DFT results

Crystal; Symmetry; Case; Theory; Remark; Result
alpha-Ga2O3; R-3c; interstitial Fe, charge +2, 4 unpaired electrons, no free-carrier scattering, 1e20 defects/cm³, averaged over directions; HSE06 (partly with r²SCAN force constants) + T-matrix and Boltzmann transport; "the same calculation in r2SCAN missed its lab check on dopants that give free carriers; the defect's scattering is probably a little low; leaves out scattering by the defect's spin or reorientation"; lattice thermal conductivity κ_L at 300 K with the defect modeled as a massless force-constant perturbation 11.5 W/m-K
monoclinic HfO2; P21/c; C on Hf's site, neutral, C relaxed off the site, like an interstitial beside a vacancy, 1e20 defects/cm³, axes a < b < c; r²SCAN + T-matrix and Boltzmann transport; "this method missed its lab check; the host's anharmonic force constants fit less well than usual"; "lattice thermal conductivity along the a axis at 300 K 9.59 W/m-K; lattice thermal conductivity along the b axis at 300 K 10.3 W/m-K; phonon thermal conductivity normal to the (001) plane at 300 K 8.37 W/m-K"
4H-SiC; -; fluorine dopant on a carbon site, 4H, hexagonal carbon site, +3 charge state, electron-phonon scattering neglected, isotropic average; r²SCAN + T-matrix and Boltzmann transport; "this method missed its lab check on dopants that give free carriers; the defect's scattering is probably a little low; rough, as it's largely extrapolated to long waves; rough, as a distortion around the defect is nearly unstable"; lattice thermal conductivity κ_L (300 K, 1e21 defects/cm³) 65.4 W/m-K
zinc-blende GaAs; -; zirconium dopant on a gallium site, charge state +1, free-carrier scattering neglected; r²SCAN + T-matrix and Boltzmann transport; "this method missed its lab check on dopants that give free carriers; the defect's scattering is probably a little low"; "lattice thermal conductivity (LTC) with 1 × 10^17 defects/cm^3 at T = 300 K 42.5 W/m-K; phonon thermal conductivity at 300 K and a defect density of 1 × 10¹⁸ cm⁻³ 42.0 W/m-K; 300 K lattice thermal conductivity at a defect density of 1E19 cm-3 38.0 W/m-K; lattice thermal conductivity at 300 K for a defect concentration of 1 × 10²⁰ cm⁻³ 24.1 W/m-K; lattice thermal conductivity κ_L (300 K, 1e21 defects/cm³) 9.78 W/m-K"
bixbyite In2O3; Ia-3; Se on O's site, neutral, 1e20 defects/cm³; r²SCAN + T-matrix and Boltzmann transport; this method missed its lab check; "lattice thermal conductivity κ_L at 300 K in the mass-only approximation for defect scattering 13.0 W/m-K; κ_L (300 K, defect IFC perturbation only) 11.4 W/m-K"
cubic InAs; F-43m; selenium dopant on an arsenic site, charge +1, defect conc. 1E20 cm-3, w/o free-carrier scattering; r²SCAN + T-matrix and Boltzmann transport; "this method missed its lab check on dopants that give free carriers; the defect's scattering is probably a little low; the host's gap nearly or wholly closes in this functional"; "κ_L (300 K, boundary MFP 20 nm) 3.16 W/m-K; κ_L (300 K, boundary MFP 100 nm) 6.93 W/m-K; κ_L (300 K, boundary MFP 1000 nm) 14.0 W/m-K"
zinc-blende AlAs; F-43m; F on As's site, charge +2, F relaxed off the site, no free-carrier scattering; r²SCAN + T-matrix and Boltzmann transport; "this method missed its lab check on dopants that give free carriers; the defect's scattering is probably a little low"; "lattice thermal conductivity (LTC) with 1 × 10^17 defects/cm^3 at T = 300 K 99.9 W/m-K; phonon thermal conductivity at 300 K and a defect density of 1 × 10¹⁸ cm⁻³ 94.6 W/m-K; 300 K lattice thermal conductivity at a defect density of 1E19 cm-3 66.3 W/m-K; lattice thermal conductivity at 300 K for a defect concentration of 1 × 10²⁰ cm⁻³ 26.1 W/m-K; lattice thermal conductivity κ_L (300 K, 1e21 defects/cm³) 8.66 W/m-K"
diamond (C); -; titanium interstitial, neutral charge state; PBEsol (partly with r²SCAN force constants) + T-matrix and Boltzmann transport; "the same calculation in r2SCAN missed its lab check; from a small supercell, whose images affect the defect strongly"; "lattice thermal conductivity (LTC) with 1 × 10^17 defects/cm^3 at T = 300 K 2290 W/m-K; phonon thermal conductivity at 300 K and a defect density of 1 × 10¹⁸ cm⁻³ 2110 W/m-K; 300 K lattice thermal conductivity at a defect density of 1E19 cm-3 1330 W/m-K; lattice thermal conductivity at 300 K for a defect concentration of 1 × 10²⁰ cm⁻³ 501 W/m-K"
zinc-blende GaP; F-43m; tungsten dopant on a gallium site, charge -1, defect conc. 1E20 cm-3, w/o free-carrier scattering; r²SCAN + T-matrix and Boltzmann transport; "this method missed its lab check on dopants that give free carriers; the defect's scattering is probably a little low"; "κ_L (300 K, boundary MFP 20 nm) 6.40 W/m-K; κ_L (300 K, boundary MFP 100 nm) 13.6 W/m-K; κ_L (300 K, boundary MFP 1000 nm) 25.0 W/m-K"
cubic BN; -; nickel interstitial, charge state +2, 2 unpaired electrons, free-carrier scattering neglected; PBEsol (partly with r²SCAN force constants) + T-matrix and Boltzmann transport; "the same calculation in r2SCAN missed its lab check on dopants that give free carriers; the defect's scattering is probably a little low; leaves out scattering by the defect's spin or reorientation; rough, as it's largely extrapolated to long waves; rough, as a distortion around the defect is nearly unstable"; lattice thermal conductivity κ_L (300 K, 1e21 defects/cm³) 72.6 W/m-K
alpha-Al2O3; R-3c; W on Al's site, neutral, 3 unpaired electrons, 1e20 defects/cm³; PBEsol (partly with r²SCAN force constants) + T-matrix and Boltzmann transport; "the same calculation in r2SCAN missed its lab check; leaves out scattering by the defect's spin or reorientation; may not be converged in the phonon mesh"; "κ_L (⊥ c, 300 K) 24.0 W/m-K; lattice contribution to the thermal conductivity in the c direction at 300 K 24.1 W/m-K"
diamond cubic Si; -; oxygen at a substitutional site, neutral, O relaxed off-center, resembling a vacancy-interstitial pair; PBEsol (partly with r²SCAN force constants) + T-matrix and Boltzmann transport; "the same calculation in r2SCAN missed its lab check; rough, as it's largely extrapolated to long waves; from a small supercell, whose images affect the defect strongly"; lattice thermal conductivity κ_L (300 K, 1e21 defects/cm³) 12.8 W/m-K
wurtzite AlN; P63mc; silicon dopant on a nitrogen site, -1 charge state, excluding phonon scattering by free carriers, isotropic average; r²SCAN + T-matrix and Boltzmann transport; "this method missed its lab check on dopants that give free carriers; the defect's scattering is probably a little low; the change in the bonds probably reaches beyond the atoms calculated"; "lattice thermal conductivity (LTC) with 1 × 10^17 defects/cm^3 at T = 300 K 343 W/m-K; phonon thermal conductivity at 300 K and a defect density of 1 × 10¹⁸ cm⁻³ 334 W/m-K; 300 K lattice thermal conductivity at a defect density of 1E19 cm-3 276 W/m-K; lattice thermal conductivity at 300 K for a defect concentration of 1 × 10²⁰ cm⁻³ 145 W/m-K; lattice thermal conductivity κ_L (300 K, 1e21 defects/cm³) 51.2 W/m-K"
cubic BAs; F-43m; hafnium dopant on a boron site, defect charge +1, Hf in a relaxed off-site position, scattering by free carriers excluded; PBEsol (partly with r²SCAN force constants) + T-matrix and Boltzmann transport; "the same calculation in r2SCAN missed its lab check on dopants that give free carriers; rough, as it's largely extrapolated to long waves; from a small supercell, whose images affect the defect strongly"; lattice thermal conductivity κ_L (300 K, 1e21 defects/cm³) 25.0 W/m-K
ZnInGaO4; R3m; hafnium dopant on a zinc site, ordered structure, charge state +2, phonon-carrier scattering neglected, directionally averaged; HSE06 (partly with r²SCAN force constants) + T-matrix and Boltzmann transport; "the same calculation in r2SCAN missed its lab check on dopants that give free carriers; the defect's scattering is probably a little low; the real, disordered material conducts heat much less well"; "lattice thermal conductivity (LTC) with 1 × 10^17 defects/cm^3 at T = 300 K 25.4 W/m-K; phonon thermal conductivity at 300 K and a defect density of 1 × 10¹⁸ cm⁻³ 25.3 W/m-K; 300 K lattice thermal conductivity at a defect density of 1E19 cm-3 24.4 W/m-K; lattice thermal conductivity at 300 K for a defect concentration of 1 × 10²⁰ cm⁻³ 19.8 W/m-K; lattice thermal conductivity κ_L (300 K, 1e21 defects/cm³) 11.0 W/m-K"
cassiterite (SnO2); -; fluorine dopant on an oxygen site, direction-averaged, q = +1, n_def = 1e20 cm⁻³, carrier-phonon scattering not included; PBEsol (partly with r²SCAN force constants) + T-matrix and Boltzmann transport; "the same calculation in r2SCAN missed its lab check on dopants that give free carriers; the defect's scattering is probably a little low"; "κ_L (300 K, boundary MFP 20 nm) 10.3 W/m-K; κ_L (300 K, boundary MFP 100 nm) 18.9 W/m-K; κ_L (300 K, boundary MFP 1000 nm) 28.9 W/m-K"
rock-salt MgO; -; cerium dopant on a magnesium site, charge state +2, free-carrier scattering neglected; PBEsol (partly with r²SCAN force constants) + T-matrix and Boltzmann transport; "the same calculation in r2SCAN missed its lab check on dopants that give free carriers; the defect's scattering is probably a little low"; "lattice thermal conductivity (LTC) with 1 × 10^17 defects/cm^3 at T = 300 K 54.2 W/m-K; phonon thermal conductivity at 300 K and a defect density of 1 × 10¹⁸ cm⁻³ 53.7 W/m-K; 300 K lattice thermal conductivity at a defect density of 1E19 cm-3 50.2 W/m-K; lattice thermal conductivity at 300 K for a defect concentration of 1 × 10²⁰ cm⁻³ 34.6 W/m-K; lattice thermal conductivity κ_L (300 K, 1e21 defects/cm³) 13.3 W/m-K"
wurtzite GaN; P63mc; W on Ga's site, charge +3, no free-carrier scattering, 1e20 defects/cm³, averaged over directions; HSE06 (partly with r²SCAN force constants) + T-matrix and Boltzmann transport; "the same calculation in r2SCAN missed its lab check on dopants that give free carriers; from a small supercell, whose images affect the defect strongly"; lattice thermal conductivity κ_L at 300 K in the mass-only approximation for defect scattering 116 W/m-K
zinc-blende AlP; -; arsenic dopant on an aluminum site, neutral charge state; HSE06 (partly with r²SCAN force constants) + T-matrix and Boltzmann transport; "the same calculation in r2SCAN missed its lab check; from a small supercell, whose images affect the defect strongly"; "lattice thermal conductivity (LTC) with 1 × 10^17 defects/cm^3 at T = 300 K 105 W/m-K; phonon thermal conductivity at 300 K and a defect density of 1 × 10¹⁸ cm⁻³ 98.8 W/m-K; 300 K lattice thermal conductivity at a defect density of 1E19 cm-3 75.8 W/m-K; lattice thermal conductivity at 300 K for a defect concentration of 1 × 10²⁰ cm⁻³ 36.3 W/m-K; lattice thermal conductivity κ_L (300 K, 1e21 defects/cm³) 11.1 W/m-K"
wurtzite ZnO; P63mc; gold dopant on a zinc site, defect charge -1, Au in a relaxed off-site position, scattering by free carriers excluded, 1e20 defects per cm³; HSE06 (partly with r²SCAN force constants) + T-matrix and Boltzmann transport; "the same calculation in r2SCAN missed its lab check on dopants that give free carriers; the defect's scattering is probably a little low"; "κ_L (⊥ c, 300 K) 24.8 W/m-K; lattice contribution to the thermal conductivity in the c direction at 300 K 27.7 W/m-K"
zinc-blende InP; F-43m; interstitial Al, charge +3, no free-carrier scattering, 1e20 defects/cm³; PBEsol (partly with r²SCAN force constants) + T-matrix and Boltzmann transport; "the same calculation in r2SCAN missed its lab check on dopants that give free carriers; the defect's scattering is probably a little low"; "κ_L (300 K, boundary MFP 20 nm) 3.01 W/m-K; κ_L (300 K, boundary MFP 100 nm) 5.77 W/m-K; κ_L (300 K, boundary MFP 1000 nm) 11.2 W/m-K"
beta-Si3N4; P63/m; arsenic dopant on a silicon site, 1E20 defects/cm3 of charge -1, As shifted off its lattice site (interstitial-like, adjacent vacancy), no phonon scattering by carriers, direction-averaged; HSE06 (partly with r²SCAN force constants) + T-matrix and Boltzmann transport; "the same calculation in r2SCAN missed its lab check on dopants that give free carriers; the defect's scattering is probably a little low; may not be converged in the phonon mesh; this method makes the pure crystal's conductivity far too high"; "κ_L (300 K, boundary MFP 20 nm) 16.8 W/m-K; κ_L (300 K, boundary MFP 100 nm) 30.5 W/m-K; κ_L (300 K, boundary MFP 1000 nm) 51.1 W/m-K"
zinc-blende BP; -; V_B, charge state -3, free-carrier scattering neglected; PBEsol (partly with r²SCAN force constants) + T-matrix and Boltzmann transport; "the same calculation in r2SCAN missed its lab check on dopants that give free carriers; from a small supercell, whose images affect the defect strongly; a lower structure may have been missed; this charge state may not be the stable one"; "lattice thermal conductivity (LTC) with 1 × 10^17 defects/cm^3 at T = 300 K 492 W/m-K; phonon thermal conductivity at 300 K and a defect density of 1 × 10¹⁸ cm⁻³ 465 W/m-K; 300 K lattice thermal conductivity at a defect density of 1E19 cm-3 346 W/m-K; lattice thermal conductivity at 300 K for a defect concentration of 1 × 10²⁰ cm⁻³ 163 W/m-K; lattice thermal conductivity κ_L (300 K, 1e21 defects/cm³) 56.2 W/m-K"